Ba3ScIr2O9 (P-3m1), Y substituting for Ba (site 1 of 2), 1 in 6 by r²SCAN -> substitutional energy -1.4 eV
NbV$_4$Pt$_5$ (P4/mmm, #123) by SOGGA -> density of states N(E) averaged over approximately E$_F$ ± 0.2 eV 0.695 states/eV per atom
TaSn$_2$PtSe$_8$ (P3m1, #156), $\mathrm{S_{Se}}$ defect (site 5 of 8), substitution level 1/32 by PET-MAD-S 1.6 (machine-learned potential) (remark: doubtful: it includes the strain energy of another functional's geometry) -> substitutional energy 0.0 eV
InGa$_3$PAs$_3$ (Pmm2, #25), $\mathrm{As_{In}}^{0}$ defect, supercell size: 32 atoms, reference: pure elements by r²SCAN -> energy of formation 2.2 eV